LDA gives Sb4Se3SI4 [Pm, No. 6] (remark: doubtful: it includes the strain energy of another functional's geometry) an E_form of -0.64 eV per atom.

r2SCAN+D3(BJ)-ATM gives RuB2 [Pmmn, No. 59] (remark: doubtful: it includes the strain energy of another functional's geometry) an E_form of -0.31 eV per atom.

MACE-MPA-0 (machine-learned potential) predicts that Ge2NPO [Cc] has an E_form of -0.43 eV per atom.

optB88-vdW predicts that W4S3O5 [Cm] (remark: doubtful: it includes the strain energy of another functional's geometry) has an E_form of -1.70 eV per atom.

SevenNet-l3i5 (machine-learned potential) predicts that W3GeSi5 [Fmm2, No. 42] has an E_form of -0.28 eV per atom.

PBEsol predicts that MgSnO3 [R32, No. 155] (remark: doubtful: it includes the strain energy of another functional's geometry) has an E_form of -2.15 eV per atom.

PBEsol gives CoNi2Si6 [I4/mmm, No. 139] an E_form of -0.53 eV per atom.

MACE-MPA-0 (machine-learned potential) gives TaNb3O10 [Pm] an E_form of -2.81 eV per atom.

PBE+D3(BJ) predicts that a two-dimensional crystal of WSeTe [P63mc, No. 186] (1-layer-thick film) has an E_form of -0.16 eV per atom.

rev-vdW-DF2 predicts that GeBiSbTe4 [R3m, No. 160] has an E_form of -0.14 eV per atom.

PBE+D3(BJ) gives ordered In0.6Al0.4As0.2Sb0.8 [R3m, No. 160] (remark: doubtful: it includes the strain energy of another functional's geometry) an E_form of -0.07 eV per atom.

PBEsol gives Zr2Ti2NbN5 [C2/m] an E_form of -1.79 eV per atom.

PBEsol gives ordered RuTe0.5Se1.5 [P21, No. 4] an E_form of -0.42 eV per atom.

PBE gives ordered Ge0.5SiSn0.5C [P3m1, No. 156] an E_form of 0.48 eV per atom.

revPBE gives Co2ZrSi2 [I4/mmm, No. 139] an E_form of -0.76 eV per atom.

SevenNet-0 (machine-learned potential) predicts that a sheet of NbWTe4 [Pmn21] (1 layer) (remark: doubtful: it includes the strain energy of another functional's geometry) has an E_form of -0.34 eV per atom.

PW91 predicts that GeSc2Te4 [I-4m2] (remark: doubtful: it includes the strain energy of another functional's geometry) has an E_form of -0.78 eV per atom.

revPBE+D3(BJ) predicts that wurtzite InN [P63mc, No. 186] (remark: doubtful: it includes the strain energy of another functional's geometry) has an E_form of 0.04 eV per atom. As measured, it has a formation enthalpy of -4.1 kcal/mol, or -0.0889 eV/atom (298.15 K).

PET-OMat-S (machine-learned potential) predicts that PtNi2 [P2/m, No. 10] has an E_form of -0.06 eV per atom.

PET-OMAD-S (machine-learned potential) gives ZrMoSe2Te2 [Pm, No. 6] (remark: doubtful: it includes the strain energy of another functional's geometry) an E_form of -0.67 eV per atom.

LDA gives Ba2Ca2HfTi3O12 [P-4] an E_form of -3.57 eV per atom.

MACE-MPA-0 (machine-learned potential) gives LaAgO2 [R-3m] an E_form of -2.36 eV per atom.

r²SCAN gives Bi2GaSbTe6 [Cm] an E_form of 0.00 eV per atom.

vdW-DF-C09 gives H4SnN2F2 [C2/m, No. 12] (remark: doubtful: it includes the strain energy of another functional's geometry) an E_form of -1.11 eV per atom.

r²SCAN predicts that ordered AlP0.75As0.25 [R3m, No. 160] (remark: doubtful: it includes the strain energy of another functional's geometry) has an E_form of -0.71 eV per atom.

SevenNet-l3i5 (machine-learned potential) predicts that SnPb3S4 [Pm-3m] has an E_form of -0.51 eV per atom.

PBEsol+D3 predicts that Li4NF [I41/a, No. 88] has an E_form of -1.41 eV per atom.

PET-OMAD-S (machine-learned potential) predicts that a two-dimensional crystal of SnZnSSe [R3m, No. 160] (1-layer-thick film) (remark: doubtful: it includes the strain energy of another functional's geometry) has an E_form of -0.43 eV per atom.

r²SCAN predicts that ordered CdAs1.5P0.5 [C2, No. 5] has an E_form of -0.15 eV per atom.

PBEsol predicts that Mo3TlTe3 [P63/m] has an E_form of -0.25 eV per atom.

PBEsol gives CoNiAl [P3m1, No. 156] an E_form of -0.14 eV per atom.

PBEsol predicts that Ag4Pb2HfSnSe8 [C2] (remark: doubtful: it includes the strain energy of another functional's geometry) has an E_form of -0.32 eV per atom.